r2SCAN meta-GGA gives lithium orthothioborate (Li3BS3) (Pnma) a density of 1.68 g/cm^3, an E_hull (compound itself excluded from the hull) of -6 meV/atom and an E_coh per atom of 4.01 eV/atom. r2SCAN+rVV10 gives a (010)-oriented surface of Sc3SbTe2 (Cmcm) an electron work function of 4.09 eV.